Calculated properties

Compound, Symmetry, System, Method, Result
MgHg3S3Se, Pm, -2% biaxial strain in the (001) plane, DFT (PBE), lattice constant a 6.793 Å; lattice constant b 4.162 Å; lattice constant c 7.468 Å; density 6.301 g/cm³; mean distance to the nearest neighbour 2.542 Å; shortest distance from Hg to its first shell of neighbours 2.566 Å
orthorhombic Ti2TaNbAl12, Pmmm, -1% uniaxial strain parallel to [100], r2SCAN meta-GGA, lattice constant a 3.785 Å; lattice constant b 7.676 Å; lattice constant c 8.576 Å; density 4.621 g/cm³; mean distance to the nearest neighbour 2.694 Å; shortest distance from Al to its first shell of neighbours 2.692 Å
TiSnS4, Cm, -2% biaxial strain in the (100) plane, r²SCAN+D3(BJ), lattice constant a 24.39 Å; lattice constant b 3.460 Å; lattice constant c 6.104 Å; density 3.924 g/cm³; mean distance to the nearest neighbour 2.451 Å; shortest distance from S to its first shell of neighbours 2.416 Å
tetragonal LiReSbBi, I4/mmm, -, DFT (PBEsol), lattice constant a 4.057 Å; lattice constant c 20.75 Å; density 10.19 g/cm³; mean distance to the nearest neighbour 2.860 Å